PET-OMat-S (machine-learned potential) gives HfPt2P2 (P-3m1) an E_form of -0.74 eV per atom.
PET-MAD-S 1.6 (machine-learned potential) gives NbRu4Al3 (I41/amd) an E_form of -0.73 eV per atom.
LDA gives AgCrP2S6 (P2/c, no. 13) (remark: not the ground state; doubtful: it includes the strain energy of another functional's geometry) an E_form of -0.43 eV per atom.
HSE06 gives BeHgZnCdS4 (Cm, no. 8) an E_form of -0.71 eV per atom.